When the reaction O-H* + InCp → O-In* + CpH (InCp = (cyclopentadienyl)indium) at a full inhibitor layer of aniline (bound by aniline + OH* → C6H6N* + H2O; 4.5 per nm²), less one molecule per cell, on amorphous Al$_{2}$O$_{3}$ with 7.2 OH/nm² (1.11 nm² cell, gas at 10 Pa) is calculated with transition-state theory on HSE06-D3(BJ)//r²SCAN+rVV10 (remark: not checked against measurements; one patch of a glass that a learned potential made; the slab has a lower form; with estimated vibrations), the Arrhenius activation energy referenced to the adsorbed state at 250 °C is 0.90 eV, the log10 k$_{fwd}$ (k$_{fwd}$ in s⁻¹, adsorbed reactant) at 250 °C is 3.7, the log10 of the back-reaction rate constant in s⁻¹ at 250 °C is -1.2 and the log10 of the probability of reaction per gas-surface collision at 250 °C is -8.8.
When the reaction OMe* + MoOCl4 → Cl* + MoOCl3(OMe) on OCH$_{3}$-terminated α-cristobalite SiO$_{2}$(101) (4.9 OCH$_{3}$/nm²) (1.63 nm² cell, gas at 10 Pa) is calculated with transition-state theory on optB88-vdW//r²SCAN+rVV10 (remark: r2SCAN+rVV10 missed its lab check on sticking probabilities), the Arrhenius activation energy referenced to the adsorbed state at 250 °C is 1.32 eV, the log10 k$_{fwd}$ (k$_{fwd}$ in s⁻¹, adsorbed reactant) at 250 °C is -0.9, the log10 of the back-reaction rate constant in s⁻¹ at 250 °C is 2.1 and the log10 of the probability of reaction per gas-surface collision at 250 °C is -11.8.
We ran transition-state theory on optB88-vdW//r²SCAN+rVV10 on the reaction O-H* + HfCl4 → O-HfCl3* + HCl at a full inhibitor layer of butyl(dimethylamino)dimethylsilane (bound by SiMe2(nBu)(NMe2) + H* → SiC6H15* + C2H7N; 2.5 per nm²), less one molecule per cell, on amorphous HfO2 with 6.7 OH per nm² (1.19 nm² cell, gas at 10 Pa) (remark: not checked against measurements; one patch of a glass that a learned potential made; with estimated vibrations) and found that its Arrhenius activation energy referenced to the adsorbed state at 250 °C is 0.98 eV, its log10 k$_{fwd}$ (k$_{fwd}$ in s⁻¹, adsorbed reactant) at 250 °C is 3.6, its log10 of the back-reaction rate constant in s⁻¹ at 250 °C is 10.8 and its log10 of the probability of reaction per gas-surface collision at 250 °C is 0.0.
We ran transition-state theory on r²SCAN+rVV10 on the reaction Ru(CO)3(C4H5)* + H2 → Ru(CO)2(C4H5)(H2)* + CO on wurtzite CoO(0001) with 5.7 bridging OH per nm² (a model of cobalt's native oxide), carrying the product of Ru(tmm)(CO)3 → C7H5O3Ru* + H* (by C-H scission, and then H2O leaves to the gas, taking the surface's OH with it) (1.40 nm² cell, gas at 10 Pa) (remark: not checked against measurements; a lower path may exist; the precursor's own reaction is doubtful) and found that its Arrhenius activation energy referenced to the adsorbed state at 250 °C is 1.86 eV, its log10 of the frequency factor for reaction of the adsorbed molecule in s⁻¹ at 250 °C is 11.1, its log10 k$_{fwd}$ (k$_{fwd}$ in s⁻¹, adsorbed reactant) at 250 °C is -6.8, its log10 of the back-reaction rate constant in s⁻¹ at 250 °C is 8.4 and its log10 of the probability of reaction per gas-surface collision at 250 °C is -17.9.
When the reaction WF6 → WF5* + F* at a full inhibitor layer of butanethiol (bound by BuSH → C4H9S* + ½ H2; 6.1 per nm²) on bare W(110) (1.48 nm² cell, gas at 10 Pa) is calculated with transition-state theory on optB88-vdW//r²SCAN+rVV10 (remark: not checked against measurements; from a constrained structure, not a true saddle; its electronic state is in doubt; the adsorbed precursor is ionized, so this holds only at about one per cell; the inhibitors move aside, over an unknown barrier; the top may be a constrained point on the way into the layer; with estimated vibrations), the Arrhenius activation energy referenced to the adsorbed state at 400 °C is 3.24 eV and the log10 k$_{fwd}$ (k$_{fwd}$ in s⁻¹, adsorbed reactant) at 400 °C is -12.1.
We ran transition-state theory on rev-vdW-DF2//r²SCAN+rVV10 on the reaction SiMe2(nOct)(NMe2) → C12H28NSi* + H* (by C-H scission, on the surface's metal atoms; SiMe2(nOct)(NMe2) = (dimethylamino)dimethyl(octyl)silane) on bare (100) face of TiN (1.78 nm² cell, gas at 10 Pa) (remark: this method missed its lab check on sticking probabilities; crowded by its periodic images; with estimated vibrations) and found that its Arrhenius activation energy referenced to the adsorbed state at 250 °C is 1.64 eV, its log10 k$_{fwd}$ (k$_{fwd}$ in s⁻¹, adsorbed reactant) at 250 °C is -2.9, its log10 of the back-reaction rate constant in s⁻¹ at 250 °C is 3.4 and its log10 of the probability of reaction per gas-surface collision at 250 °C is -10.1.
When the reaction Ru(EtCp)2 → C14H17Ru* + H* (by C-H scission, and then H2O leaves to the gas; Ru(EtCp)2 = bis(ethylcyclopentadienyl)ruthenium) at a full inhibitor layer of 3-hexyne (bound by hexyne + H* → C6H11*; 2.8 per nm²), less one molecule per cell, on Cu$_{2}$O(100) with bridging OH at an areal density of 5.6/nm², standing in for copper's native oxide (1.43 nm² cell, gas at 10 Pa) is calculated with transition-state theory on HSE06-D3(BJ)//r²SCAN+rVV10 (remark: not checked against measurements; with estimated vibrations), the Arrhenius activation energy referenced to the adsorbed state at 250 °C is 1.44 eV, the log10 k$_{fwd}$ (k$_{fwd}$ in s⁻¹, adsorbed reactant) at 250 °C is -0.4 and the log10 of the probability of reaction per gas-surface collision at 250 °C is -8.3.
When the reaction C8H18O3P* + H2O → OctPO3H2 + OH* at a full inhibitor layer of octylphosphonic acid (bound by OctPO3H2 + NH2* → PC8H18O3* + NH3; 4.3 per nm²) on amorphous Si3N4 with 4.3 NH2 and 4.3 NH per nm² (1.16 nm² cell, gas at 10 Pa) is calculated with transition-state theory on rev-vdW-DF2//r²SCAN+rVV10 (remark: r2SCAN+rVV10 missed its lab check on layers' densities and losses; its edge-sharing tetrahedra may be unusually reactive; one patch of a glass that a learned potential made; the slab has a lower form), the Arrhenius activation energy referenced to the adsorbed state at 250 °C is 0.95 eV, the log10 k$_{fwd}$ (k$_{fwd}$ in s⁻¹, adsorbed reactant) at 250 °C is 4.1, the log10 of the back-reaction rate constant in s⁻¹ at 250 °C is 4.5, the E$_{A}$ (Arrhenius) for volatile product desorption at 250 °C is 1.73 eV, the decadic logarithm of the rate constant for release of the gaseous product from the surface in s⁻¹ at 250 °C is 5.2 and the log10 of the probability of reaction per gas-surface collision at 250 °C is -12.9.
When the reaction Hf(NMe2)4 → C8H23HfN4* + H* (by C-H scission; Hf(NMe2)4 = tetrakis(dimethylamido)hafnium) at a full inhibitor layer of aniline (bound by aniline → C6H6N* + ½ H2; 3.3 per nm²), less one molecule per cell, on bare Ru(10-10) (0.92 nm² cell, gas at 10 Pa) is calculated with transition-state theory on rev-vdW-DF2//r²SCAN+rVV10 (remark: not checked against measurements; crowded by its periodic images; its electronic state is in doubt; r2SCAN+rVV10's magnetism here may be an artefact; with estimated vibrations), the Arrhenius activation energy referenced to the adsorbed state at 250 °C is 0.64 eV and the log10 k$_{fwd}$ (k$_{fwd}$ in s⁻¹, adsorbed reactant) at 250 °C is 2.2.
We ran transition-state theory on rev-vdW-DF2//r²SCAN+rVV10 on the reaction Si-H* + Ru(tmm)(CO)3 → Si-Ru(CO)3(tmm·H)* (Ru(tmm)(CO)3 = tricarbonyl(trimethylenemethane)ruthenium) on Si(110), with one H on each top Si atom (1.25 nm² cell, gas at 10 Pa) (remark: this method missed its lab check on sticking probabilities; from a constrained structure, not a true saddle; with estimated vibrations) and found that its Arrhenius activation energy referenced to the adsorbed state at 250 °C is 1.52 eV, its log10 k$_{fwd}$ (k$_{fwd}$ in s⁻¹, adsorbed reactant) at 250 °C is -1.5, its log10 of the back-reaction rate constant in s⁻¹ at 250 °C is 3.6 and its log10 of the forward turnover frequency in s⁻¹ at 250 °C, neglecting the reverse reaction is -11.8.
When the reaction O-H* + HfCp(NMe2)3 → O-Hf(C5H5)(NMe2)2* + HNMe2 (HfCp(NMe2)3 = (cyclopentadienyl)tris(dimethylamido)hafnium) on hydroxylated hexagonal La$_{2}$O$_{3}$(0001) (10.0 OH/nm²) (1.20 nm² cell, gas at 10 Pa) is calculated with transition-state theory on rev-vdW-DF2//r²SCAN+rVV10 (remark: this method missed its lab check on sticking probabilities; includes a rearrangement of the surface; the slab has a lower form; the surface has many forms, and lower ones may exist), the Arrhenius activation energy referenced to the adsorbed state at 250 °C is 0.19 eV and the log10 k$_{fwd}$ (k$_{fwd}$ in s⁻¹, adsorbed reactant) at 250 °C is 11.7.
We ran transition-state theory on r²SCAN+rVV10 on the reaction [C4H9S]* + MoCl5 → Cl* + [C4H9S]MoCl4 at a full inhibitor layer of butanethiol (bound by BuSH → C4H9S* + ½ H2; 5.0 per nm²) on (110)-oriented Mo with a (2×1) superstructure of O in threefold hollows (one O per two surface Mo atoms) (1.82 nm² cell, gas at 10 Pa) (remark: not checked against measurements; an unconfirmed saddle; each molecule is taken to wait as the bound ion; the adsorbed precursor is ionized, so this holds only at about one per cell; with estimated vibrations) and found that its Arrhenius activation energy referenced to the adsorbed state at 400 °C is 1.34 eV, its log10 of the frequency factor for reaction of the adsorbed molecule in s⁻¹ at 400 °C is 12.3 and its log10 k$_{fwd}$ (k$_{fwd}$ in s⁻¹, adsorbed reactant) at 400 °C is 2.3.
When the reaction Ru(EtCp)2 → C14H17Ru* + H* (by C-H scission; Ru(EtCp)2 = bis(ethylcyclopentadienyl)ruthenium) at a full inhibitor layer of bis(dimethylamino)dimethylsilane (bound by SiMe2(NMe2)2 + H* → SiC4H12N* + C2H7N; 2.0 per nm²) on amorphous MoO3 with 4.1 OH per nm² (a model of molybdenum's native oxide) (1.46 nm² cell, gas at 10 Pa) is calculated with transition-state theory on optB88-vdW//r²SCAN+rVV10 (remark: not checked against measurements; a structure isn't fully relaxed; from a constrained structure, not a true saddle; one patch of a glass that a learned potential made; with estimated vibrations), the Arrhenius activation energy referenced to the adsorbed state at 250 °C is 1.79 eV, the log10 k$_{fwd}$ (k$_{fwd}$ in s⁻¹, adsorbed reactant) at 250 °C is -3.6 and the log10 of the forward turnover frequency in s⁻¹ at 250 °C, neglecting the reverse reaction is -9.2.
When the reaction Mo(CO)6 → Mo(CO)5* + CO on Si0.5Ge0.5(100), with OH on each dimer's Si and H on its Ge, on alternate sides of the row (1.22 nm² cell, gas at 10 Pa) is calculated with transition-state theory on optB88-vdW//r²SCAN+rVV10 (remark: r2SCAN+rVV10 missed its lab check on sticking probabilities; one random arrangement of the alloy), the Arrhenius activation energy referenced to the adsorbed state at 250 °C is 1.23 eV, the log10 k$_{fwd}$ (k$_{fwd}$ in s⁻¹, adsorbed reactant) at 250 °C is 0.9, the log10 of the back-reaction rate constant in s⁻¹ at 250 °C is 8.3 and the log10 of the probability of reaction per gas-surface collision at 250 °C is -10.4.
We ran transition-state theory on optB88-vdW//r²SCAN+rVV10 on the reaction TiI4 → TiI3* + I* on pristine Cu(111) (0.88 nm² cell, gas at 10 Pa) (remark: r2SCAN+rVV10 missed its lab check on sticking probabilities) and found that its Arrhenius activation energy referenced to the adsorbed state at 250 °C is 0.16 eV, its log10 k$_{fwd}$ (k$_{fwd}$ in s⁻¹, adsorbed reactant) at 250 °C is 10.9, its log10 of the back-reaction rate constant in s⁻¹ at 250 °C is 9.9 and its log10 of the forward turnover frequency in s⁻¹ at 250 °C, neglecting the reverse reaction is 4.0.
When the reaction O-H* + MoCl5 → O-MoCl4* + HCl at a full inhibitor layer of (dimethylamino)trimethylsilane (bound by SiMe3(NMe2) + H* → SiC3H9* + C2H7N; 2.3 per nm²) on rutile SnO$_{2}$(110) bearing 4.7 on-top (terminal) OH and 4.7 bridging OH per square nanometre (1.29 nm² cell, gas at 10 Pa) is calculated with transition-state theory on r²SCAN+rVV10 (remark: not checked against measurements; a higher saddle may lie on the way; from a constrained structure, not a true saddle; sensitive to the slab's thickness; with estimated vibrations), the Arrhenius activation energy referenced to the adsorbed state at 400 °C is 1.75 eV, the log10 of the frequency factor for reaction of the adsorbed molecule in s⁻¹ at 400 °C is 12.1, the log10 k$_{fwd}$ (k$_{fwd}$ in s⁻¹, adsorbed reactant) at 400 °C is -1.0 and the log10 of the probability of reaction per gas-surface collision at 400 °C is -15.7.